COOH adsorbed on Ru(0001) precovered with 3.1 Me-amd per nm², 1.59 nm² cell, Me-amd: N,N'-dimethylacetamidinate by rev-vdW-DF2 → shortest bond from adsorbate O to surface Ru 2.20 Å, shortest bond from adsorbate C to surface Ru 2.00 Å, longest O-C bond length within the adsorbate 1.37 Å, O-H bond length within the adsorbate 0.98 Å